[PBEsol] Pt, under +3.6% shear between [110] and [001]: electron-phonon coupling strength λ = 0.551, electron MFP at 300 K = 5.994 nm [expt.: unstrained Pt (Fm-3m): electron–phonon coupling constant = 0.6 (empirical, from tunnelling, Tc and specific heat)]
[PBEsol] ScAlN2 (R-3m): static ε_r = 31.3